DFT results

With DFT-r2SCAN, we obtain for a (100) slab of manganese vanadium selenide (MnV$_{4}$Se$_{8}$) [F$\bar{4}$3m] (terminated by 2 Se, with 2 Se and 2 V beneath) a moment within spheres of topmost atoms (V) of 1.41 μB and a moment within spheres of topmost atoms (Mn) of 4.18 μB.
With r²SCAN+U, we obtain for a (001) slab of DyFeO$_{3}$ orthoferrite (terminated by 2 O, with O beneath) (remark: 4f moments left out) a moment within spheres of topmost atoms (Fe) of 3.79 μB.
With r²SCAN+rVV10, we obtain for a (10$\bar{1}$1) slab of praseodymium cobalt iodide (Pr$_{2}$Co$_{2}$I) [P6$_{3}$/mmc] (Pr-terminated, with Co, Co, Pr and I beneath) (remark: 4f moments left out) a moment within spheres of topmost atoms (Co) of 1.64 μB.
Calculations on a (110) slab of silver hafnium fluoride (Ag$_{3}$Hf$_{2}$F$_{14}$) [P$\bar{1}$] (F-terminated, with Ag beneath) with DFT-r2SCAN yield a moment within spheres of topmost atoms (Ag) of 0.39 μB.
With r²SCAN+U, we obtain for the (10-11) surface of Sc3VO6 [R-3] (ending in half a plane of V over O) a moment within spheres of topmost atoms (V) of 1.19 μB.
Calculations on a (011) slab of farringtonite-type cobalt(II) phosphate [P2$_{1}$/c] (terminated by O (out of PO), with Co, O, P (out of PO) and O beneath) with r²SCAN+U yield a moment within spheres of topmost atoms (Co) of 2.47 μB.
Calculations on a (011) slab of tantalum vanadium fluoride (Ta$_{2}$VF$_{12}$) [P$\bar{1}$] (F-terminated, with F and F beneath) with r²SCAN+U+rVV10 yield a moment within spheres of topmost atoms (V) of 2.23 μB.
With DFT-r2SCAN, we obtain for the (001) surface of MnIn2Zr2S6 [C2/m] (ending in half a plane of In over 3 S) a moment within spheres of topmost atoms (Mn) of 4.33 μB.
With r²SCAN+U, we obtain for a (100) slab of Cu$_{2}$Fe$_{2}$Ge$_{4}$O$_{13}$ [P2$_{1}$/m] (O-terminated, with half a layer of Ge, 2 O, half a layer of Ge, half a layer of Ge and Ge beneath) a moment within spheres of topmost atoms (Fe) of 3.83 μB and a moment within spheres of topmost atoms (Cu) of 0.66 μB.
Calculations on a (104) slab of barium copper fluoride (Ba$_{2}$CuF$_{6}$) [I4/mmm] (terminated by 1.5 F (out of CuF$_{6}$), with Ba, CuF$_{4.5}$ (out of CuF$_{6}$) and Ba beneath) with DFT-r2SCAN yield a moment within spheres of topmost atoms (Cu) of 0.73 μB.
With r²SCAN+U, we obtain for the (001) surface of Ca2FeGaO5 [Pnma] (ending in 2 O over O) a moment within spheres of topmost atoms (Fe) of 3.67 μB.
With r²SCAN+U, we obtain for the (110) surface of MgFeAlO4 [P4122] (ending in half a plane of Mg over FeAlO3) a moment within spheres of topmost atoms (Fe) of 3.85 μB.
With DFT-r2SCAN, we obtain for the (112) surface of Co2ZnGa [I4/mmm] (ending in Co2ZnGa over Co2ZnGa) a moment within spheres of topmost atoms (Co) of 1.62 μB.
Calculations on the (100) surface of NiV2O6·4H2O [C2/c] (ending in O over VH) with r²SCAN+U yield a moment within spheres of topmost atoms (Ni) of 1.70 μB.
Calculations on the (010) surface of ZnMnSi2O6 [C2/c] (ending in Zn (out of ZnO2) over 2 O (out of ZnO2) and Mn) with r²SCAN+U yield a moment within spheres of topmost atoms (Mn) of 4.00 μB.
With DFT-r2SCAN, we obtain for a (110) slab of lacunar spinel GaTi$_{4}$S$_{8}$ (terminated by S (out of TiS), with half a layer of S, Ti (out of TiS), GaTi$_{2}$S$_{4}$, TiS, 2 S, TiS and GaTi$_{2}$S$_{4}$ beneath) a moment within spheres of topmost atoms (Ti) of 0.34 μB.
With r²SCAN+U, we obtain for a (10$\bar{1}$1) slab of 2H-cuprous chromite (terminated by half a layer of Cr, with O beneath) a moment within spheres of topmost atoms (Cr) of 2.21 μB.
Calculations on the (101) surface of Sr3Ru2O7 [I4/mmm] (ending in half a plane of Sr over O, Sr and O) with DFT-r2SCAN yield a moment within spheres of topmost atoms (Ru) of 1.77 μB.
Calculations on a (010) slab of nickel(II) oxalate [P2$_{1}$/c] (terminated by 2 O, with C beneath) with r²SCAN+U yield a moment within spheres of topmost atoms (Ni) of 1.69 μB.
With DFT-r2SCAN, we obtain for the (001) surface of LaMgGe [P4/nmm] (ending in La over Ge) a moment within spheres of topmost atoms (La) of 0.26 μB.
With DFT-r2SCAN, we obtain for a (010) slab of lammerite (copper arsenate) (terminated by 2 O, with Cu beneath) a moment within spheres of topmost atoms (Cu) of 0.63 μB.
Calculations on a (10$\bar{1}$1) slab of NiAs$_{2}$O$_{6}$ [P$\bar{3}$1m] (O-terminated, with O and As beneath) with r²SCAN+U yield a moment within spheres of topmost atoms (Ni) of 1.72 μB.
Calculations on the (112) surface of Co5Ni2 [C2/m] (ending in Co5Ni2 over Co5Ni2) with DFT-r2SCAN yield a moment within spheres of topmost atoms (Ni) of 0.81 μB and a moment within spheres of topmost atoms (Co) of 2.02 μB.
With DFT-r2SCAN, we obtain for a (001) slab of barium fluoride (BaF$_{3}$) [Pmmn] (terminated by 2 F, with Ba beneath) a moment within spheres of topmost atoms (F) of 0.46 μB.
Calculations on the (102) surface of SrMnSb2 [P4/nmm] (ending in MnSb over Sr) with r²SCAN+rVV10 yield a moment within spheres of topmost atoms (Mn) of 4.20 μB.
With DFT-r2SCAN, we obtain for a (10$\bar{1}$1) slab of barium copper iridium oxide (Ba$_{2}$Cu$_{2}$IrO$_{6}$) [R$\bar{3}$m] (Cu-terminated, with BaO$_{3}$ beneath) a moment within spheres of topmost atoms (Ir) of 0.83 μB.
With DFT-r2SCAN, we obtain for a (100) slab of pyrite cobalt disulfide (S-terminated, with Co beneath) a moment within spheres of topmost atoms (Co) of 1.05 μB.
With DFT-r2SCAN, we obtain for a (013) slab of CoNi$_{2}$ intermetallic [Immm] (CoNi$_{2}$-terminated, with CoNi$_{2}$ beneath) a moment within spheres of topmost atoms (Ni) of 0.81 μB and a moment within spheres of topmost atoms (Co) of 2.04 μB.
With DFT-r2SCAN, we obtain for a (10$\bar{1}$0) slab of GdAuSn intermetallic [P6$_{3}$mc] (AuSn-terminated, with 2 Gd beneath) a moment within spheres of topmost atoms (Gd) of 7.16 μB.
Calculations on a (0001) slab of iron molybdenum nitride (FeMoN$_{2}$) [P6$_{3}$/mmc] (terminated by half a layer of Fe, with N beneath) with DFT-r2SCAN yield a moment within spheres of topmost atoms (Fe) of 3.10 μB.
Calculations on a (131) slab of NiPt$_{5}$ intermetallic [Cmmm] (NiPt$_{5}$-terminated, with NiPt$_{5}$ beneath) with DFT-r2SCAN yield a moment within spheres of topmost atoms (Ni) of 1.25 μB.
With r²SCAN+U, we obtain for the (001) surface of Sr3NiInO6 [C2/c] (ending in half a plane of Ni over O) a moment within spheres of topmost atoms (Ni) of 1.51 μB.